Simulation summary

PET-OMat-S (machine-learned potential) run on GdCoPb5 (No. 123) finished: lowest optical phonon at the zone centre (negative if imaginary) = 36.63 cm⁻¹
r²SCAN run on In4AlP4Sb (Imm2) finished: lattice constant a = 4.202 Å, lattice constant b = 4.203 Å, lattice constant c = 29.68 Å, density = 4.636 g/cm³, mean distance to the nearest neighbour = 2.543 Å, shortest distance from Sb to its first shell of neighbours = 2.758 Å